Relaxed structures from a DFT study of interstitial C near the interface of amorphous Al2O3 on amorphous InGaZn4O7

They can include metastable forms and reference structures, such as a clean host or a free molecule. Learned potentials proposed many of the starting structures, and made any amorphous part.

A periodic cell (Al104CGa22In22O310Zn88, charge +1, net moment 1 μB), relaxed in HSE06:
547
Lattice="11 11 0 -11 11 0 0 0 25.5228" pbc="T T T"
O 2.207 11.343 0.011
Al -7.416 12.345 0.019
Al 3.651 12.362 0.047
Zn 3.611 15.441 0.021
O -2.503 7.766 0.118
Zn 0.54 1.368 0.178
Zn 3.329 4.37 0.167
O 5.599 15.062 0.159
O -2.437 18.748 0.169
Al -0.347 4.612 0.329
Zn 0.627 12.378 0.293
O -5.688 14.97 0.311
Al -0.287 15.576 0.349
Zn 2.17 7.044 0.413
Zn -0.538 7.951 0.355
Zn -5.96 8.605 0.369
Zn 5.088 8.627 0.368
Zn 2.215 18.008 0.408
Zn -0.485 18.881 0.427
Ga 6.666 11.497 0.489
O 7.015 9.727 0.561
O -4.035 9.76 0.578
Ga -4.431 11.527 0.564
In -3.491 5.803 0.673
In -3.406 16.838 0.654
O -7.828 8.867 0.776
O 3.201 8.858 0.769
O -5.023 7.205 1.409
O 6.008 7.212 1.437
Zn 8.62 13.295 1.419
O 2.991 16.62 1.426
O 2.914 5.67 1.48
Zn -2.382 13.286 1.538
O -7.087 12.845 1.681
O 3.995 12.899 1.696
O -0.564 1.565 1.824
O -0.558 12.569 1.876
O -3.25 15.001 2.046
O -3.229 3.965 2.08
O -0.155 4.495 2.111
O 0.836 7.66 2.081
In -3.279 8.454 2.099
In 7.74 8.455 2.114
O -4.178 12.413 2.133
O 6.874 12.361 2.096
O -0.132 15.479 2.123
O 0.863 18.594 2.088
In -5.338 14.241 2.32
In 5.732 14.208 2.282
Zn 4.444 6.537 2.383
Zn 4.443 17.527 2.398
O -2.403 6.584 2.512
O -2.331 17.59 2.536
Zn 1.29 5.756 2.614
Zn -8.654 8.921 2.63
Zn 2.368 8.942 2.623
Zn 1.366 16.696 2.587
Zn -0.249 10.893 2.845
Zn 10.716 10.907 2.81
O -1.49 9.385 2.93
O -1.473 20.366 2.943
O -9.335 10.7 3.025
O 1.696 10.726 2.983
Ga 3.067 11.984 3.044
Ga -7.971 11.974 3.061
Zn 0.321 2.813 3.159
Zn 0.343 13.807 3.196
O 4.87 15.883 3.318
O 4.813 4.907 3.356
Zn -0.517 18.705 3.542
In -2.074 4.846 3.635
Zn -0.514 7.753 3.553
O -7.222 7.928 3.622
O 3.777 7.936 3.625
O -4.068 9.596 3.616
O 6.945 9.583 3.635
In -2.078 15.842 3.648
O 2.165 2.475 3.798
O 4.407 11.033 3.84
O 2.192 13.47 3.792
O -6.616 11.035 3.851
Zn -4.721 11.667 3.885
Zn 6.313 11.651 3.852
Zn -5.73 8.957 4.442
Zn 5.271 8.958 4.449
O -5.463 13.561 4.381
O 5.558 13.551 4.369
O 1.918 5.496 4.469
O 1.954 16.471 4.456
Ga -2.39 10.017 4.577
Ga 8.626 10.008 4.59
O -0.805 3.413 4.687
In 3.377 3.893 4.695
O -0.806 14.41 4.696
In 3.437 14.874 4.653
Zn -5.251 5.728 4.847
O -0.745 11.162 4.801
O 10.255 11.162 4.788
Zn 5.718 5.738 4.871
O 0.898 8.398 4.878
O 0.906 19.378 4.862
O -1.052 6.322 4.996
O -1.046 17.302 5.024
Zn 2.587 7.346 5.086
Zn 2.596 18.327 5.087
O -3.425 5.037 5.289
Zn -10.038 10.313 5.279
O -3.443 16.036 5.281
Zn 0.935 10.316 5.367
O -3.347 11.429 5.354
O 7.658 11.418 5.362
O -4.671 7.386 5.558
O 6.329 7.386 5.579
In 0.353 4.842 5.749
O -2.089 8.632 5.747
Zn -6.756 11.488 5.738
Zn 4.257 11.499 5.722
In 0.38 15.839 5.749
O -2.085 19.62 5.762
Ga -2.897 6.879 5.901
Zn -1.596 12.547 5.949
Zn 9.404 12.54 5.943
Ga -2.898 17.87 5.917
O 4.623 4.644 6.119
O 4.64 15.648 6.097
O -5.93 9.755 6.2
O 5.055 9.755 6.209
O -8.603 11.239 6.21
O 2.412 11.25 6.222
In -4.567 14.235 6.2
In 6.448 14.229 6.192
In -0.294 7.927 6.614
In -0.281 18.926 6.601
O 1.804 3.601 6.668
O 1.807 14.602 6.685
O 3.236 7.741 6.855
Zn -4.383 10.815 6.917
Zn 6.614 10.81 6.918
O 3.237 18.741 6.854
Zn 1.513 1.675 7.043
O -5.634 12.467 7.029
O 5.369 12.47 7.029
Zn 1.525 12.683 7.059
O -2.821 13.466 7.149
O 8.185 13.464 7.148
Zn -5.678 8.149 7.24
Zn 5.332 8.152 7.255
O 0.548 6.164 7.426
O 0.719 9.511 7.43
Zn 2.803 9.604 7.446
O 0.556 17.167 7.429
O 0.718 20.498 7.438
Zn -8.231 9.6 7.451
O -0.304 1.476 7.598
O -0.299 12.482 7.602
O -2.25 6.941 7.716
O -2.263 17.922 7.73
Zn 4.686 5.126 8.003
Zn 4.687 16.125 7.984
Zn 2.324 6.793 8.239
O -4.745 15.05 8.208
O 6.256 15.051 8.198
Zn 2.326 17.794 8.242
O -4.245 9.648 8.445
O 6.752 9.636 8.444
Ga 1.972 3.844 8.53
O -5.392 6.766 8.537
Ga 1.973 14.85 8.542
Zn -1.296 2.864 8.553
O 5.604 6.764 8.55
Zn -6.765 12.191 8.588
Zn 4.239 12.194 8.589
Zn -1.297 13.868 8.556
Zn 0.034 21.835 8.649
Zn 0.045 10.842 8.657
Zn -3.689 5.634 8.845
Zn -4.004 13.372 8.814
Zn 6.997 13.376 8.811
O -7.168 10.309 8.928
O 3.841 10.313 8.938
O -8.445 13.128 8.892
O 2.563 13.136 8.912
Zn -3.688 16.635 8.853
Zn -0.747 5.722 8.977
Zn -0.75 16.726 8.975
O 3.108 5.133 9.127
In -2.679 8.529 9.147
O 3.12 16.135 9.127
In 8.322 8.52 9.152
O -2.209 4.475 9.344
O 0.398 4.01 9.424
O 0.399 15.02 9.433
O -2.209 15.474 9.353
O -1.485 10.129 9.696
O 9.506 10.128 9.698
O 2.349 7.756 9.85
O -5.313 12.403 9.94
O 5.693 12.405 9.94
O 2.345 18.754 9.855
Zn -5.299 10.247 10.094
Zn 5.702 10.243 10.099
O -2.435 13.046 10.081
O 8.566 13.045 10.082
O -0.535 7.127 10.28
O -9.829 10.963 10.253
O 1.178 10.967 10.26
O -0.545 18.128 10.285
O -3.453 7.094 10.412
Zn -5.465 7.282 10.401
Zn 5.536 7.277 10.414
O -3.455 18.092 10.424
In -8.152 9.615 10.696
In 2.854 9.614 10.702
Ga -2.423 11.376 10.824
Ga 8.57 11.373 10.828
In -8.858 12.688 10.976
In 2.151 12.69 10.993
Ga -2.568 3.677 11.114
Ga 1.105 7.262 11.074
Ga -2.573 14.676 11.119
Ga 1.095 18.266 11.076
Zn 3.48 5.097 11.246
O -6.236 8.847 11.24
Zn 3.478 16.102 11.242
O 4.766 8.842 11.251
Zn 0.418 4.395 11.393
Zn -0.208 9.967 11.408
O -3.807 10.373 11.354
O 7.188 10.373 11.367
Ga -5.596 13.469 11.401
Ga 5.414 13.468 11.402
O -4.391 14.886 11.37
O 6.614 14.889 11.357
Zn 0.412 15.401 11.398
Zn -0.214 20.966 11.408
O -7.298 14.173 11.489
O 3.715 14.18 11.517
Zn -2.005 6.955 11.729
Zn -2.011 17.953 11.744
O -1.39 4.929 11.843
O -7.525 11.316 11.825
O 3.486 11.315 11.83
O -6.047 6.144 11.943
O -1.397 15.927 11.856
O 4.955 6.136 11.954
O 1.719 5.765 12.054
O 1.212 8.813 12.052
O 1.715 16.772 12.056
O 1.204 19.815 12.056
O 0.735 2.651 12.161
O -1.199 11.427 12.173
O 9.796 11.425 12.175
O 0.737 13.658 12.167
O -1.575 8.65 12.65
O -1.584 19.649 12.662
Zn -4.523 5.297 12.774
Zn -4.527 16.289 12.796
O -2.53 2.635 12.895
O -2.535 13.625 12.891
Zn -6.267 7.85 12.976
Zn 4.747 7.845 12.987
Zn -3.236 9.58 13.014
Zn 7.754 9.578 13.034
Ga -0.804 1.97 13.128
O -5.374 12.628 13.138
O 5.642 12.624 13.137
Ga -0.804 12.973 13.133
Al -6.889 11.533 13.423
Al 4.129 11.529 13.428
O -2.991 6.235 13.602
O -2.996 17.228 13.625
Zn 0.038 8.573 13.699
Zn 0.03 19.575 13.707
Zn -1.323 5.283 13.794
Zn -1.334 16.269 13.808
O 3.021 7.525 13.881
O 3.012 18.535 13.885
Al 2.024 6.062 14.035
Al 2.012 17.072 14.034
O -4.646 8.327 14.088
O 6.349 8.313 14.119
Ga -3.879 13.408 14.116
Ga 7.125 13.416 14.118
Zn -6.68 14.24 14.104
Zn 4.316 14.253 14.067
Zn 1.571 2.688 14.152
O 2.743 4.422 14.238
O 0.243 6.663 14.236
Zn 1.576 13.682 14.156
O 2.727 15.427 14.23
O 0.226 17.658 14.242
O -6.768 9.981 14.334
O 4.242 9.981 14.343
O -7.812 12.655 14.304
O 3.201 12.659 14.297
O 6.194 15.063 14.33
O 0.195 1.246 14.432
O -0.449 3.737 14.394
O 0.207 12.24 14.424
O -0.474 14.717 14.414
O -4.803 15.053 14.356
O -3.77 10.641 14.596
O 7.221 10.623 14.622
O 1.258 9.621 14.848
Al -8.138 8.919 14.95
Al 2.874 8.912 14.943
O 1.246 20.627 14.859
Al -3.422 7.314 14.957
Al -3.427 18.3 14.99
Al -5.194 9.761 15.225
Al 5.801 9.745 15.266
Al -10.63 11.002 15.573
Al 0.392 10.997 15.562
O -1.95 7.824 15.823
O -3.19 12.88 15.769
O 7.803 12.876 15.772
O -1.953 18.807 15.86
O 4.359 5.67 16.025
O 1.837 5.993 15.993
O -1.265 10.418 15.959
O 9.721 10.409 15.972
Al -2.852 11.174 15.966
Al 8.132 11.168 15.992
Al 5.9 15.771 16.043
O 4.355 16.691 15.985
O 1.836 17.014 15.991
Al -0.233 3.783 16.11
Al 0.211 6.698 16.056
Al -0.239 14.752 16.128
Al 2.973 15.434 16.129
Al -5.092 15.755 16.074
Al 0.188 17.694 16.064
Al 2.967 4.43 16.157
O -4.168 6.371 16.222
O -6.402 14.232 16.177
O 4.608 14.243 16.153
O -4.174 17.35 16.247
O 1.496 3.261 16.268
O 1.5 14.254 16.265
O -5.668 11.163 16.538
O -0.892 5.426 16.587
O -7.815 8.405 16.596
O 3.209 8.395 16.58
O 5.347 11.148 16.566
O -0.883 16.397 16.615
O -4.626 8.896 16.67
O 6.371 8.876 16.712
Al -1.253 8.948 16.944
O -3.599 4.157 16.963
O -3.601 15.128 17.012
Al -1.268 19.952 16.979
O 0.349 8.178 17.066
O -10.101 11.55 17.075
O 0.93 11.534 17.064
Al -6.168 12.768 17.121
Al 4.866 12.779 17.1
O 0.329 19.173 17.075
O -1.145 2.884 17.243
O -1.148 13.849 17.269
Al 3.537 6.468 17.418
Al 3.503 17.499 17.372
Al 1.607 2.011 17.538
Al -2.459 5.377 17.523
Al 1.638 12.995 17.531
Al -3.038 13.498 17.536
Al 7.974 13.542 17.516
Al -2.436 16.329 17.567
O -3.256 11.007 17.708
O 7.749 10.982 17.735
Al 6.436 7.43 17.807
Al -4.579 7.455 17.765
Al 1.954 8.634 17.814
Al 1.913 19.633 17.827
O 3.074 4.708 17.949
Al -4.916 10.234 17.931
O -7.727 12.534 17.949
O 3.31 12.538 17.929
O 3.085 15.732 17.903
Al 6.096 10.223 17.984
O -4.84 13.312 18.23
O 6.189 13.336 18.2
O -5.977 6.561 18.403
O 5.043 6.526 18.455
O -3.217 6.612 18.561
O 2.454 7.188 18.62
O -1.531 9.383 18.643
O -3.211 17.557 18.586
O 2.416 18.179 18.62
O -1.511 20.41 18.685
O -8.819 10.016 18.838
O 2.28 10.02 18.809
O 1.086 2.941 18.941
O 1.111 13.933 18.929
O -5.031 8.824 19.04
Al -0.811 3.078 19.093
O -1.848 4.574 19.083
O 5.996 8.799 19.089
O -2.22 12.861 19.11
O 8.801 12.885 19.075
Al -0.8 14.026 19.118
O -1.818 15.539 19.135
Al -2.039 11.098 19.216
Al 8.944 11.126 19.236
Al -7.712 11.32 19.232
Al 3.366 11.34 19.225
O -5.949 11.111 19.275
O 5.118 11.124 19.323
Al 2.548 15.181 19.444
Al 2.492 4.183 19.504
Al -5.263 14.095 19.729
Al 5.761 14.1 19.712
O -4.535 4.702 20.04
Al -5.795 5.94 20.04
Al -0.937 8.459 20.003
O 1.121 5.316 20.052
Al -2.822 5.638 20.13
Al 5.185 5.927 20.106
O 0.778 8.401 20.095
O -0.278 11.2 20.144
O -7.05 14.109 20.141
O 3.969 14.123 20.068
O -4.55 15.679 20.11
O 1.181 16.249 20.085
Al -1.007 19.477 20.08
Al -2.813 16.59 20.173
O 0.719 19.378 20.167
Al 2.047 6.955 20.322
O 10.675 11.241 20.284
Al 2.042 17.942 20.328
O -1.602 6.958 20.442
Al -9.827 10.117 20.439
Al 1.231 10.131 20.356
Al -5.971 8.658 20.526
O -3.292 10.701 20.483
O -1.708 17.982 20.497
O 3.549 5.587 20.64
Al 5.055 8.645 20.579
O 7.769 10.809 20.565
O 3.597 16.589 20.618
Al -4.919 11.329 20.742
O -8.549 11.391 20.791
O 2.466 11.434 20.751
O -0.503 3.051 20.937
Al 6.118 11.357 20.866
O 3.323 8.339 20.984
O -7.681 8.352 20.955
O -0.434 13.932 20.962
O -5.131 7.183 21.139
O -5.077 13.031 21.15
O 5.904 13.08 21.141
O 5.849 7.151 21.216
Al 0.506 4.412 21.403
Al 0.674 15.227 21.384
O -1.392 9.131 21.61
O -5.684 10.002 21.633
Al -0.195 12.288 21.621
Al -0.263 1.45 21.653
O 5.31 9.993 21.661
O -1.485 20.166 21.664
Al 4.229 13.667 21.829
Al -6.709 13.608 21.861
O 2.098 3.806 22.026
O -2.681 5.634 22.026
O 2.302 14.692 22.035
O 1.804 6.667 22.135
Al -2.777 10.112 22.092
O -2.579 16.481 22.081
O 1.884 17.646 22.126
Al -1.939 7.315 22.153
Al 8.425 10.504 22.23
Al -1.982 18.278 22.215
O 0.973 10.096 22.29
O -10.031 10.037 22.376
O -1.629 11.742 22.428
Al 3.209 5.345 22.497
Al 2.382 11.329 22.545
O 9.244 12.138 22.532
Al 3.335 16.348 22.485
Al -8.652 11.31 22.582
Al -8.001 8.072 22.727
Al 2.966 8.077 22.748
O -3.36 8.204 22.809
O -7.036 12.141 22.781
O 3.977 12.161 22.75
O -6.396 15.097 22.823
O 4.754 15.111 22.794
O 1.066 1.615 22.905
O -0.283 4.889 22.934
O 1.099 12.609 22.922
O -0.031 15.769 22.93
Al -5.006 7.261 23.003
O 6.849 11.34 22.987
O -6.751 6.84 23.12
Al 5.943 7.221 23.104
O 7.626 7.871 23.05
O -4.069 11.064 23.114
O 4.18 6.818 23.164
O -2.723 13.999 23.176
Al -2.086 4.656 23.345
O -0.594 7.539 23.311
Al -0.345 9.358 23.317
Al -1.759 15.611 23.314
O -0.544 18.44 23.261
Al -5.912 10.559 23.378
Al 5.078 10.587 23.376
O 7.564 14.415 23.373
Al -0.384 20.272 23.361
O -7.712 9.833 23.473
O 3.252 9.867 23.479
Al 7.899 12.691 23.533
C -3.882 14.014 23.542
Al 0.9 17.355 23.642
Al 1.609 3.269 23.737
Al 0.798 6.379 23.662
Al 1.696 14.258 23.773
O 8.963 9.926 23.886
Al -2.586 11.739 23.855
O -2.031 9.978 23.993
Al 6.077 15.298 23.956
O 2.214 5.097 24.086
O -4.365 5.961 24.102
O -5.246 8.805 24.105
O 5.747 8.875 24.081
O 2.336 16.087 24.059
O 1.924 7.889 24.219
Al -5.283 15.323 24.17
O 1.977 18.851 24.212
O -4.563 16.894 24.289
Al -3.386 8.908 24.566
Al 7.698 8.88 24.553
O -8.032 13.743 24.756
O 3.073 13.759 24.772
Al -8.892 9.564 24.976
O 0.308 9.597 25.031
Al 2.133 9.604 25
O 0.353 3.191 25.067
O -1.96 4.772 25.128
O -5.968 11.426 25.074
O 5.066 11.425 25.073
O 0.432 14.163 25.102
O -1.893 15.728 25.077
O 0.294 20.487 25.066
O 8.014 12.5 25.256
O 0.305 6.186 25.423
O -8.862 11.324 25.425
O -2.914 12.407 25.389
O 0.368 17.131 25.399
